We ran DFT-r2SCAN on LiCa₃RuO₆ (R3̄c, no. 167) and found that its shear elastic modulus is 64 GPa and its Young's modulus (Y) is 161 GPa.
When IrGe (Pnma) is calculated with DFT-r2SCAN, the shear elastic modulus is 70 GPa and the Young's modulus (Y) is 186 GPa.
We ran DFT-r2SCAN on ZrMoN2 (Pnma) and found that its shear elastic modulus is 161 GPa and its Young's modulus (Y) is 407 GPa.
When WAlSi (P3₂12, no. 153) is calculated with DFT-r2SCAN, the shear elastic modulus is 139 GPa and the Young's modulus (Y) is 340 GPa.
When Zr₂Se₂S (C2/m, no. 12) is calculated with r²SCAN+rVV10, the shear elastic modulus is 46 GPa and the Young's modulus (Y) is 115 GPa.
When ZrNi₃Ge₂ (C2/m, no. 12) is calculated with DFT-PBEsol, the shear elastic modulus is 66 GPa and the Young's modulus (Y) is 177 GPa.
We ran r²SCAN+rVV10 on TaMn₃ (P3m1, no. 156) and found that its shear elastic modulus is 107 GPa and its Young's modulus (Y) is 244 GPa.
We ran DFT-r2SCAN on ZrGaGe (Cmcm, no. 63) and found that its shear elastic modulus is 74 GPa and its Young's modulus (Y) is 183 GPa.
We ran DFT-r2SCAN on Nb₄₈Si₁₅Sb (P1, no. 1) and found that its shear elastic modulus is 75 GPa and its Young's modulus (Y) is 198 GPa.
We ran DFT (LDA) on ScAg₃Zn₈ (P3m1, no. 156) and found that its shear elastic modulus is 34 GPa and its Young's modulus (Y) is 93 GPa.
We ran DFT-r2SCAN on Ti₂In₂N (R3̄m, no. 166) and found that its shear elastic modulus is 58 GPa and its Young's modulus (Y) is 148 GPa.
We ran DFT-r2SCAN on MgO and found that its shear elastic modulus is 135 GPa and its Young's modulus (Y) is 319 GPa. Experiment gives MgO (Fm-3m) a shear modulus of 129 GPa (isotropic-solid value) and a Young's modulus of 320 GPa (cubic).